HSE06@PBE predicts that hexagonal NaLiBa2As2 (P-62m) ((10-10) biaxial strain, ε = -1.5%) has a calculated minimum vertical band gap of 1.349 eV.

GGA-PBE gives Cs2AgGaCl6 (P-3m1) (+1.6% uniaxial strain along [0001]) (remark: doubtful) a hole conductivity effective mass (directional harmonic mean) of 4.629 mₑ.

DFT-LDA predicts that CuGaSe2 (P3m1) has a density of states within about 0.2 eV of the Fermi energy of 0.172 states/eV per atom and an avg. Fermi velocity v_F of 2.605 10⁵ m/s.

GGA-PBE gives BaNb2Ta2O11 (R-3m) a V/N of 17 Å³/atom.

DFT-LDA gives orthorhombic Rb2MnSe2 (Ibam) (+5.4% [010]/[100] shear strain) a highest spin moment of any atom of 4.624 μB.

revPBE+D3(BJ) predicts that rhombohedral potassium lutetium sulfide (KLuS2) (R-3m) has a calculated minimum vertical band gap of 3.148 eV.

RPBE gives cubic Li2AgSn (F-43m) (P = 5 GPa) a density of states within about 0.2 eV of the Fermi energy of 0.235 states/eV per atom and an avg. Fermi velocity v_F of 11.01 10⁵ m/s.

r²SCAN gives trigonal Ti3Ta2Nb3C4 (P3m1) ((0001) biaxial strain, ε = +3.6%) a V/N of 14 Å³/atom.